- Al3Ni in Pnma, Al-site vacancy, 4-fold Wyckoff position with .m. symmetry: PBEsol + dilute-defect thermodynamics with r2SCAN vibrations (remark: the same calculation in r2SCAN missed its lab check on diffusion in compounds) log10 of the equilibrium defect concentration per lattice site at 400 °C in the stoichiometric crystal -11.4, log10 ceq (per lattice site) at 400 °C, Al-rich by 0.2 at.% -12.9, log10 ceq (per lattice site) at 400 °C, Ni-rich by 0.2 at.% -10.2
- Al2Lu in Fd-3m, interstitial Al, in an open site, not as a dumbbell, lowest such form found: r2SCAN + dilute-defect thermodynamics with r2SCAN vibrations (remark: not checked against measurements) log10 of the equilibrium defect concentration per lattice site at 400 °C in the stoichiometric crystal -28.1, log10 ceq (per lattice site) at 400 °C, Al-rich by 0.2 at.% -25.1, log10 ceq (per lattice site) at 400 °C, Lu-rich by 0.2 at.% -31.1
- RuSi in Pm-3m, Si-site vacancy: r2SCAN + dilute-defect thermodynamics with r2SCAN vibrations (remark: this method missed its lab check on diffusion in compounds) log10 of the equilibrium defect concentration per lattice site at 400 °C in the stoichiometric crystal -2.8, log10 ceq (per lattice site) at 400 °C, Ru-rich by 0.2 at.% -2.3, log10 ceq (per lattice site) at 400 °C, Si-rich by 0.2 at.% -3.2
- Mo3Al in Pm-3n, native Al interstitial, lowest-energy non-dumbbell interstitial found, in an open site: r2SCAN + dilute-defect thermodynamics with r2SCAN vibrations (remark: not checked against measurements) log10 of the equilibrium defect concentration per lattice site at 400 °C in the stoichiometric crystal -49.3, log10 ceq (per lattice site) at 400 °C, Al-rich by 0.2 at.% -44.3, log10 ceq (per lattice site) at 400 °C, Mo-rich by 0.2 at.% -54.3
- Pd2Si in P-62m, Si vacancy, site of multiplicity 1 and symmetry -62m: r2SCAN + dilute-defect thermodynamics with r2SCAN vibrations (remark: this method missed its lab check on diffusion in compounds; the vibrations may not be converged with the k-points; the crystal distorts easily, so it may depend on the cell; may be far off, as the crystal is nearly unstable) log10 of the equilibrium defect concentration per lattice site at 400 °C in the stoichiometric crystal -13.8, log10 ceq (per lattice site) at 400 °C, Pd-rich by 0.2 at.% -8.1, log10 ceq (per lattice site) at 400 °C, Si-rich by 0.2 at.% -20.5
- RhSi in Pnma, Rh-site vacancy: r2SCAN + dilute-defect thermodynamics with r2SCAN vibrations (remark: this method missed its lab check on diffusion in compounds) log10 of the equilibrium defect concentration per lattice site at 400 °C in the stoichiometric crystal -15.6, log10 ceq (per lattice site) at 400 °C, Rh-rich by 0.2 at.% -25.4, log10 ceq (per lattice site) at 400 °C, Si-rich by 0.2 at.% -6.7
- Al3Zr in I4/mmm, Al-site vacancy, D0_23 lattice, crystallographic site with 4 equivalent positions per conventional cell and site symmetry mmm.: r2SCAN + dilute-defect thermodynamics with r2SCAN vibrations (remark: this method missed its lab check on diffusion in compounds) log10 of the equilibrium defect concentration per lattice site at 400 °C in the stoichiometric crystal -13.0, log10 ceq (per lattice site) at 400 °C, Al-rich by 0.2 at.% -15.9, log10 ceq (per lattice site) at 400 °C, Zr-rich by 0.2 at.% -10.7
- Ru2Si in Pnma, native Ru interstitial, two Ru atoms sharing one Ru site, pair axis roughly ∥ ⟨010⟩: PBEsol + dilute-defect thermodynamics with r2SCAN vibrations (remark: not checked against measurements) log10 of the equilibrium defect concentration per lattice site at 400 °C in the stoichiometric crystal -30.5, log10 ceq (per lattice site) at 400 °C, Ru-rich by 0.2 at.% -29.0, log10 ceq (per lattice site) at 400 °C, Si-rich by 0.2 at.% -32.1